1. In8P3As2Sb3 (Cm), S substituting for P (site 1 of 3), 1 in 9: PBEsol (remark: doubtful) substitution energy E_sub -0.31 eV
2. monoclinic S2 Se1 Si1 Y4 (P2/m), substitutional hafnium impurity at the yttrium site (Hf_Y) (next to 3 S, 1 Se and 2 Si), on 1 of 16 sublattice sites: r2SCAN substitution energy E_sub 1.72 eV
3. monoclinic Ga1 In2 Sb3 (P21), substitutional aluminum impurity at the gallium site (Al_Ga), on 1 of 4 sublattice sites: MACE-MPA-0 (machine-learned potential) substitution energy E_sub -0.02 eV
4. Cs3YF6 (P-1), Cl substituting for F (site 1 of 3), 1 in 18: LDA (remark: doubtful: it includes the strain energy of another functional's geometry) substitution energy E_sub 1.84 eV
5. TaMn2Si (Fm-3m), Ge substituting for Si, 1 in 8: HSE06 (remark: doubtful: it includes the strain energy of another functional's geometry) substitution energy E_sub 0.21 eV
6. monoclinic ordered CdS0.6Te0.4 (Cm), substitutional bromine impurity at the tellurium site (Br_Te), on 1 of 6 sublattice sites: vdW-DF2 (remark: doubtful: it includes the strain energy of another functional's geometry) substitution energy E_sub -0.60 eV
7. orthorhombic Ba2 Ga1 In1 O5 (Ima2), substitutional zinc impurity at the gallium site (Zn_Ga), on 1 of 4 sublattice sites: HSE06 (remark: doubtful: it includes the strain energy of another functional's geometry) substitution energy E_sub 3.64 eV
8. orthorhombic Cu1 O3 Si1 (Pmma), substitutional molybdenum impurity at the silicon site (Mo_Si), on 1 of 8 sublattice sites: rVV10 (remark: not the ground state) substitution energy E_sub 3.04 eV
9. trigonal Cd4 Hg2 Se3 Te3 (P3m1), substitutional silver impurity at the mercury site (Ag_Hg) (next to 1 Se and 3 Te), on 1 of 6 sublattice sites: optB88-vdW (remark: doubtful: it includes the strain energy of another functional's geometry) substitution energy E_sub 0.80 eV
10. α-cristobalite SiO2, substitutional cadmium impurity at the silicon site (Cd_Si), on 1 of 8 sublattice sites: r²SCAN+rVV10 substitution energy E_sub 11.01 eV
11. tetragonal Ba4 Hf3 S10 (I4/mmm), substitutional bismuth impurity at the hafnium site (Bi_Hf) (site 2 of 2), on 1 of 6 sublattice sites: PBEsol substitution energy E_sub 5.75 eV
12. stannite Cu2CdSnTe4, substitutional silver impurity at the copper site (Ag_Cu), on 1 of 8 sublattice sites: PBEsol+D3 (remark: doubtful: it includes the strain energy of another functional's geometry) substitution energy E_sub 0.10 eV
13. AlB2-type TaB2 (P6/mmm), substitutional niobium impurity at the tantalum site (Nb_Ta), on 1 of 8 sublattice sites: optB86b-vdW substitution energy E_sub -0.33 eV
14. hexagonal Cu1 Pt1 Sn2 Zn3 (P63/mmc), substitutional lead impurity at the tin site (Pb_Sn), on 1 of 12 sublattice sites: PBEsol substitution energy E_sub 0.67 eV
15. low-pressure Mg3BN3, substitutional manganese impurity at the magnesium site (Mn_Mg) (3-fold site), on 1 of 24 sublattice sites: HSE06 (remark: doubtful: it includes the strain energy of another functional's geometry) substitution energy E_sub 0.96 eV
16. Mg3Y3AgCuZn (P3), Sn substituting for Zn, 1 in 6: HSE06 substitution energy E_sub -1.32 eV